Within r2SCAN, Zr3Cd (Pm-3m, cubic) is found to have a density of states within about 0.2 eV of the Fermi level of 0.864 states/eV per atom and a mean Fermi velocity of 2.833 10⁵ m/s. Within GFN1-xTB (tight binding), alpha-silicon nitride (-0.8% axial strain in the [11-20] direction) is found to have an energy relative to the unstrained cell of 0.553 meV/atom and a uniaxial stress, positive in tension of -1.927 GPa. orthorhombic yttrium chromite (ε_biax = +3% in the (001) plane, all other strains zero) was studied in PBEsol (remark: not the ground state), where its mean distance to the nearest neighbour equals 2.060 Å, its shortest distance from O to its first shell of neighbours equals 2.008 Å and its longest distance from O to its first shell of neighbours equals 2.304 Å. Within PBE, NiZnSn2 (P-3m1, trigonal) (-2% biaxial strain parallel to (0001)) is found to have a volume of 19 Å³/atom.